{"formula": "orthorhombic N1 Ti1 Zr1(100) surface", "sg": "Pmn21, orthorhombic", "case": "6.4 Å slab", "xc": "LDA", "near-Fermi-level density of states (DOS, window half-width ≈ 0.2 eV) [states/eV per atom]": 1.006}
{"formula": "rhombohedral As1 Sb3 Sc4 Se8 Te4", "sg": "R3m, rhombohedral", "xc": "PBE+D3(BJ)", "average volume per atom [Å³ per atom]": 25.7}